Computed values

RPBE on r2SCAN geometries run on Rh at an Ru site in a-Ru50Ta50, site-averaged (remark: not checked against measurements; a learned potential made the glass; only 2 sites gave a value; sites were chosen for an easy hop of the host's atom) finished: binding energy with an adjacent ruthenium vacancy, positive when binding is favorable = 0.08 eV, vacancy-mediated migration barrier into an adjacent Ru vacancy = 0.61 eV
PBEsol on r2SCAN geometries run on Ti at an Ru site in a-Ru80P20, site-averaged (remark: not checked against measurements; a learned potential made the glass; sites were chosen for an easy hop of the host's atom) finished: binding energy with an adjacent ruthenium vacancy, positive when binding is favorable = 0.21 eV, vacancy-mediated migration barrier into an adjacent Ru vacancy = 0.29 eV